Calculations on CaMgAsO4F in C2/c (under an applied pressure of 4 GPa) with r²SCAN yield a largest Ca–ligand distance in the first coordination shell of 2.601 Å and a relative volume change of -3.912 %.

Calculations on Ca3SiO in Imma (-2% biaxial strain in the (001) plane) with HSE06 yield a largest Ca–ligand distance in the first coordination shell of 2.349 Å and an ε_zz (z normal to the (001) plane) of 1.008 %.

With PBEsol, we obtain for CaMgTl2BrCl5 in P1 a largest Ca–ligand distance in the first coordination shell of 2.852 Å.

With HSE06, we obtain for CaMgSeS in Amm2 (uniaxial strain ∥ [010]: -2.4%) a largest Ca–ligand distance in the first coordination shell of 3.033 Å and a mean transverse strain ε_trans of 0.543 %.

Calculations on Li2CaMgBr4Cl2 in P1 (uniaxial strain ∥ [010]: -1%) with r²SCAN yield a largest Ca–ligand distance in the first coordination shell of 2.930 Å and a mean transverse strain ε_trans of 0.301 %.

With r²SCAN, we obtain for Ca4H6BrCl in C2/m ((010) plane strained biaxially by -0.75%) a largest Ca–ligand distance in the first coordination shell of 2.611 Å and an ε_zz (z normal to the (010) plane) of 0.454 %.

With r²SCAN, we obtain for Ca2Au intermetallic in Cmce (uniaxial strain ∥ [100]: -0.5%) a largest Ca–ligand distance in the first coordination shell of 2.954 Å.

With r²SCAN, we obtain for Ca2N2S in C2/c (uniaxial strain ∥ [010]: -0.8%) a largest Ca–ligand distance in the first coordination shell of 2.875 Å and a mean transverse strain ε_trans of 0.188 %.